Computed values

[r²SCAN+U] LaAc3Fe4O12 (Im-3, No. 204): formation energy = -2.83 eV/atom
[r2SCAN] LuAgSn (P-62m, No. 189): formation energy = -0.53 eV/atom
[PBE] HfOs2 (Fd-3m, No. 227): formation energy = -0.32 eV/atom
[PBEsol] AgYSe2 (P-3m1, No. 164): formation energy = -1.20 eV/atom
[r²SCAN+U] MoI2Cl (Cmcm): formation energy = -0.74 eV/atom
[r²SCAN+D4] P2S2Br4 (P1, No. 1): formation energy = -0.33 eV/atom
[PBE] Li5Cu2O7(O2)3 (P1, No. 1): formation energy = -0.81 eV/atom
[r2SCAN] Cu3O4 (P4/m, No. 83): formation energy = -0.63 eV/atom
[vdW-DF-cx] boron nitride (P42/mnm, No. 136): formation energy = -1.25 eV/atom [expt.: BN (phase not stated): formation enthalpy = -254.4 kJ/mol (298 K)]
[r2SCAN] K2Co3S4 (Ibam, No. 72): formation energy = -0.84 eV/atom
[r²SCAN+U] Rb2HgMnF6 (Fm-3m, No. 225): formation energy = -2.62 eV/atom
[r²SCAN+rVV10] BiAl2AsO6 (P-3, No. 147): formation energy = -2.32 eV/atom
[r2SCAN] Mg2In3 (P4/m, No. 83): formation energy = -0.10 eV/atom
[r2SCAN] KNb3O4F2 (Cm, No. 8), no spin: formation energy = -2.64 eV/atom
[r2SCAN] potassium cyanide (P4mm, No. 99): formation energy = -0.33 eV/atom [expt.: KCN (Fm-3m): formation enthalpy = -113 kJ/mol (298 K)]
[r²SCAN+U] NiTiO2F2 (I41md, No. 109): formation energy = -2.80 eV/atom